We ran optB88-vdW//rev-vdW-DF2 on the reaction CCCHO* → CHCC* + O* on Mo(111) (remark: the same calculation in rev-vdW-DF2 missed its lab check) and found that its transition-state energy relative to the adsorbed reactant is 0.43 eV.
When one triplet O2 molecule in amorphous C₉₆H₅₄ (a-C:H, [H] = 36 at.%) is calculated with transition-state theory on r2SCAN on r2SCAN+rVV10 geometries (remark: not checked against measurements; the glass is a bond-switching model; the search can miss sites where the gas takes an electron or reacts; may hold only below about 10^5 Pa; uncertain by an order of magnitude or more; a real film may be far more permeable; in some cells a lower path may be missing, or another electronic state may be lower, or the top is approximate, as no saddle converged), the log10 permeability in mol/(m s Pa) at 25 °C (dilute-gas limit, median of 5 cells) is -42.1.
When [Fe(C₃H₄N₂)(H₂O)₅]³⁺ + C₃H₄N₂ ⇌ [Fe(C₃H₄N₂)₂(H₂O)₄]³⁺ + H₂O in water (ligand, in any protonation state: pyrazole) is calculated with LC-ωPBE-D3(BJ)/SMD//B3LYP-D4 with no outer waters (remark: the same calculation in ωB97M-V/SMD missed its lab check; the method's mean absolute error on like measurements is 8.8 log units), the log K for binding at 25 °C is 4.1.
We ran B2GP-PLYP-D3(BJ)//ωB97X-D3(BJ) on the gas-phase dissociation SeH(SMe) → Se(SMe) + H (remark: not checked against measurements) and found that its bond dissociation energy D_0 is 2.66 eV.
We ran r2SCAN+rVV10 on the (112̄0)-oriented 180° domain wall in AlN with the wurtzite structure (the armchair inversion boundary, at -1% biaxial strain across the polar axis) (remark: not checked against measurements) and found that its DW energy is 314.5 mJ/m², its domain-wall sideways-motion barrier per unit area (entire wall advancing one step) is 338.4 mJ/m², its threshold field for barrier-free displacement of the whole domain wall at 0 K is 30 MV/cm and its polarisation difference between the two domains separated by the wall is 279.4 μC/cm2.
When the reaction F* + BuSH → SBu* + HF (BuSH = butanethiol) on F/NH-terminated amorphous Si₃N₄ (4.3 F nm⁻², 4.3 NH nm⁻²) (1.16 nm² cell, gas at 10 Pa) is calculated with transition-state theory on r2SCAN+rVV10 (remark: this method missed its lab check on sticking probabilities; its edge-sharing tetrahedra may be unusually reactive; one patch of a glass that a learned potential made; the slab has a lower form), the activation energy for reaction out of the adsorbed state from the Arrhenius equation at 250 °C is 1.77 eV, the log10 of the first-order pre-exponential factor for reaction of the adsorbed species in s⁻¹ at 250 °C is 11.3, the log10 of the first-order rate constant for reaction of the adsorbed species, in s⁻¹, at 250 °C is -5.8, the log10 of the back-reaction rate constant in s⁻¹ at 250 °C is 5.0 and the log10 of the reactive sticking coefficient at 250 °C is -16.9.
We ran binary-encounter-Bethe (BEB) theory on Hartree-Fock orbitals with an ωB97M-V threshold on gaseous Ta(NtBu)(NEtMe)3 (name: (tert-butylimido)tris(ethylmethylamido)tantalum (TBTEMT)) (remark: not checked against measurements; Hartree-Fock's electronic state may differ from DFT's) and found that its electron-impact ionisation rate coefficient for Maxwellian electrons at kT = 2 eV is 1.4e-15 m³/s, its electron-impact ionisation rate coefficient for Maxwellian electrons at kT = 3 eV is 9.6e-15 m³/s, its electron-impact ionisation rate coefficient for Maxwellian electrons at kT = 5 eV is 6e-14 m³/s and its electron-impact ionisation rate coefficient for Maxwellian electrons at kT = 10 eV is 3.2e-13 m³/s.
We ran ωB97M-V/SMD//B3LYP-D4 on the aqueous cleavage of the Si-Cl bond of Si(OSiH3)(OH)2-Cl (a cluster model of SiO2 with leftover Cl) by acid hydrolysis with H3O⁺ (3 further explicit waters, etchant at 1 mol/L, associative path) (remark: this method missed its lab check; probably too high, as the hydronium must stay beside the bond) and found that its electronic energy of the pre-reaction complex with respect to the separated reactants is -34.3 kJ/mol, its relative electronic energy of TS1 (Si–O bond forming, separated reactants = 0) is -13.5 kJ/mol, its electronic energy of the adduct intermediate relative to the separated reactants is -25.2 kJ/mol, its E_elec(TS2, Si–Cl breaking and H transfer) − E_elec(separated reactants) is -10.0 kJ/mol and its electronic energy of the post-reaction complex with respect to the separated reactants is -42.2 kJ/mol.
When a short-circuited capacitor of tetragonal P4mm PbTiO₃(001) with Ir-terminated IrAl(001) electrodes (17 cation planes thick, ending in TiO2, CsCl-type IrAl strained to fit the film, abrupt single-domain model) is calculated with LDA on r2SCAN+rVV10 geometries (remark: the same calculation in HSE06 missed its lab check; the electrode is strained by up to 8.3%; carriers spilled into the film in r2SCAN+rVV10, so barriers and fields reflect a pinned band edge, not the interface), the electron barrier height for polarization directed away from the interface is 0.49 eV, the Φn (P pointing toward the interface) is -0.25 eV, the EF − EV at the interface that the polarisation points away from is 1.12 eV and the hole Schottky barrier height with polarization pointing toward the interface is 1.86 eV.
We ran DFT-r2SCAN on a Zn atom (bonded to 4 O; 3.54 Å from the defect) at interstitial H (charge -1; as a hydroxyl; nearest metals Ga at 2.4 Å, Zn at 2.6 Å, In at 2.8 Å, In at 2.9 Å and Ga at 3.2 Å) in non-crystalline In–Ga–Zn oxide with [In]:[Ga]:[Zn] = 1:4:1 (remark: not checked against measurements; a learned potential made the glass; metals trap two of the electrons, and in HSE06 such forms are almost never as stable as charge +1; without the cell's charged background, about 0.2 eV higher per unit of positive charge; with the core hole its sign may differ) and found that its Zn 1s XPS binding energy shift (initial-state approximation) referenced to the mean of all Zn sites in the defect-free film is -0.18 eV and its Zn 1s binding energy shift in the initial-state approximation, relative to the same atom without the defect is -0.09 eV.
We ran dielectric-dependent range-separated hybrid r2SCAN on Pd on Te's site in free-standing monolayer 2H-MoTe2 (remark: a charge is only barely stable) and found that its most stable charge state for EF at midgap is 0.00 e, its most positive stable charge state is 1 e and its minimum stable charge state is -1 e.
When the reaction RuO4 → RuO3* + O* at a full inhibitor layer of isopropanol (bound by iPrOH → C3H7O* + ½ H2; 3.8 per nm²), less one molecule per cell, on Ru (0001), bare (1.57 nm² cell) is calculated with r2SCAN+rVV10 (remark: not checked against measurements), the ΔE_rxn (separated reactants → adsorbed products) is -5.58 eV.
We ran DFT-HSE06 on an adatom of P on free-standing monolayer 2H-WS2 and found that its most stable charge state for EF at midgap is 0.00 e, its most positive stable charge state is 1 e and its minimum stable charge state is -1 e.
When the reaction NiCl* + H* → Ni* + HCl* on Ni-terminated δ-Ni2Si(100) (axes b < a < c) is calculated with RPBE//rev-vdW-DF2 (remark: the saddle is mainly another motion than the bond's breaking), the barrier height from the separately adsorbed reactants is 1.10 eV.
When aqueous [Bi(CH3N5)(OH)(H2O)4]²⁺ (pentagonal pyramidal, singlet, ligand bound by 1 ring N, protonated at ring N; ligand, in any protonation state: 5-aminotetrazolate) is calculated with ωB97M-V/SMD//B3LYP-D4 with 12 explicit outer waters, the combined IAO charge of all outer-sphere H2O molecules is 0.40 e.
When rutile-type TiO₂ with 2 substitutional Al on the Ti sublattice and 1 vacancy on the O sublattice per 8-formula-unit cell (lowest arrangement found, (110) film strained 50% of the way to the lattice of RuO2, space group Cm) is calculated with DFT (LDA) (remark: not checked against measurements), the strain energy referenced to the fully relaxed, stress-free cell is 19.1 meV per formula unit, the average in-plane normal stress (positive in tension) is 4.1 GPa, the εin-plane imposed through the basal lattice constant (tensile strain positive) is -0.82 % and the in-plane strain imposed via lattice parameter c (positive = tensile) is 2.57 %.
We ran RPBE on rescaled rev-vdW-DF2 geometries on substitutional In on one Al site 5.8 Å below the Al-terminated RuAl(100) surface (remark: the same calculation in rev-vdW-DF2 missed its lab check on pure metals) and found that its formation energy of substitutional In at the Al site relative to InH₃(g) − 3/2 H₂(g) and Al(s) is 0.44 eV.
We ran r2SCAN+rVV10 on polar orthorhombic (Pca21) Hf₀.₅Zr₀.₅O₂ with Ca on 6.25% of the cation sites and compensating vacancies on 3.12% of the O sites ((001) film at 0% biaxial strain, one quasi-random Hf15Zr15Ca2O62 cell) (remark: not checked against measurements) and found that its a-axis lattice constant is 5.257 Å, its lattice constant b is 5.045 Å and its lattice parameter c is 5.104 Å.
When amorphous InGaZnO₄ with one O atom replaced by F (at an O site originally bonded to Ga at 1.89 Å, Zn at 2.07 Å, In at 2.13 Å, Zn at 2.15 Å) is calculated with DFT-r2SCAN (remark: a learned potential made the glass; not checked against measurements; one site in one model), the energy change on filling the oxygen vacancy from ½F₂ (charge 0 before and +1 after, Fermi level at the conduction band edge, negative if favourable) is -4.74 eV and the energy change on filling the oxygen vacancy from ½F₂ (charge +2 before and +1 after, Fermi level at the conduction band edge, negative if favourable) is -3.89 eV.
We ran harmonic transition-state theory on rev-vdW-DF2 on the reaction Ir(MeCp)(chd)* → Ir(cyclo[CH2CHCHCHCHCH])(MeCp)* + H* on Ir(111) precovered with 7.4 O per nm² (1.61 nm² cell, chd: 1,3-cyclohexadiene) (remark: this method missed its lab check on clean surfaces' barriers; an adsorbed state may be short-lived; may be too fast, as any rise to the separated fragments isn't counted) and found that its log10 of the forward rate constant in s⁻¹ at 200 °C is 10.6, its log10 of the forward rate constant in s⁻¹ at 300 °C is 11.1 and its log10 of the forward rate constant in s⁻¹ at 400 °C is 11.4.
When rocksalt-structured GaN with substitutional Sc at a cation fraction of 37.5% (stress-free, one quasi-random Ga30Sc18N48 cell) is calculated with DFT-r2SCAN (remark: the same calculation in HSE06 missed its lab check), the computed electronic band gap (counting any defect levels) is 2.06 eV.
We ran HSE06 on r2SCAN geometries on a Zn atom (bonded to 4 O; 3.86 Å from the defect) at an O vacancy holding one H (charge +1; as H on metal; the missing O was bonded to 3 Ga; nearest metals Ga at 1.9 Å, Ga at 2.3 Å, Ga at 2.3 Å, Zn at 2.5 Å and Ga at 3.4 Å) in non-crystalline In–Ga–Zn oxide with [In]:[Ga]:[Zn] = 1:2:1 (remark: such values missed their lab check; a learned potential made the glass) and found that its C_Q(⁶⁷Zn) is 26.9 MHz.
We ran ωB97X-D3(BJ) on the gas-phase reaction MoOCl4 + cyclo[CH2SiH2CH2SiH2] → MoO(CH2SiH2CH2SiH2Cl)Cl3 (second reactant: a molecular model of a carbosilane ring of two Si; surface modeled: a low-k organosilicate) and found that its r_Mo–Cl (broken bond, product geometry) is 5.78 Å, its Mayer bond order (MBO) of the cleaved Mo–Cl bond in the product is 0.00, its r(Mo–C) for the bond formed in the product is 2.14 Å, its Mo-C Mayer BO (bond formed, product) is 0.97, its r(Si–Cl) for the bond formed in the product is 2.06 Å and its Si-Cl Mayer BO (bond formed, product) is 1.10.
When the reaction Si2H6* + Cl* → SiH3SiH2* + HCl* on Rh(111) precovered with 4.0 Cl per nm² (1.01 nm² cell) is calculated with harmonic transition-state theory on RPBE//rev-vdW-DF2 (remark: it may split as it lands; the path may rise further; only an estimate, as no saddle converged; further bonds break past the saddle), the log10 of the forward rate constant in s⁻¹ at 200 °C, per site at unit coverages is 12.1, the log10 of the forward rate constant in s⁻¹ at 300 °C, per site at unit coverages is 12.1 and the log10 of the forward rate constant in s⁻¹ at 400 °C, per site at unit coverages is 12.1.